Calculated properties

ReN₂ (rhenium dinitride) [P2₁/c, no. 14] | DFT (r2SCAN) (remark: the crystal is unstable) | exothermicity of the O₂ uptake reaction: 7.48 eV per molecule
Ca₂PdGe₂ [C2/m, no. 12] | DFT (r2SCAN) | mean atomic volume: 21.8 Å³ per atom
BaLu₂NiO₅ [Immm, no. 71] | r²SCAN+U | magnetization M: 0.00 μB/atom
Sr3Ir4Sn4 [I-43m] | DFT (PBE) | E_form: -0.49 eV/atom
Fe3ScO6 [R3] | DFT (PBE) | mean atomic volume: 10.6 Å³ per atom
Mg2NiSi [P63/mmc] | DFT (PBE) | ρ: 3.52 g/cm3 | cohesive energy (E_coh): 3.37 eV/atom | D(EF): 0.39 per eV per atom
SrIn₂P₂ [P6₃/mmc, no. 194] | HSEsol | computed smallest direct band-gap energy Eg,dir: 1.05 eV | ρ: 4.94 g/cm3 | decomposition energy (negative if stable): -66 meV/atom
CsAu₂Tl [Fm-3m, no. 225] | DFT (r2SCAN) | mean atomic volume: 31.4 Å³ per atom
Cr₃O₈ [P-1, no. 2], element: Li | DFT (r2SCAN) | average binding energy Eb of Li in the voids of the host lattice: 4.75 eV/atom | average open-circuit voltage (OCV) for Li insertion: 4.75 V | volumetric swelling on lithium uptake: -7.2 % | decomposition energy after filling with lithium (negative if stable): -23 meV/atom | average Li intercalation voltage: 4.75 V
CsKMg₂F₆ [Fm-3m, no. 225] | hybrid DFT (HSE06) | E_form: -3.33 eV/atom
TaW₂ [P-3m1, no. 164] | DFT (r2SCAN) | magnetization M: 0.00 μB/atom
YFeGeSi [Cmcm, no. 63] | DFT (r2SCAN) | mean atomic volume: 17.0 Å³ per atom
WMoCl6 [Fm-3m] | r²SCAN+rVV10 | ρ: 3.62 g/cm3 | decomposition energy (negative if stable): 333 meV/atom | cohesive energy (E_coh): 3.61 eV/atom
PdI₄Cl₂ [I4₁md, no. 109] | DFT (PBE) | computed smallest direct band-gap energy Eg,dir: 1.36 eV
MnMo(BO₃)₂ [R-3, no. 148] | r²SCAN+U | ρ: 4.47 g/cm3
MgBeP2O7 [P1] | hybrid DFT (HSE06) | computed smallest direct band-gap energy Eg,dir: 7.50 eV | ρ: 2.46 g/cm3 | decomposition energy (negative if stable): 43 meV/atom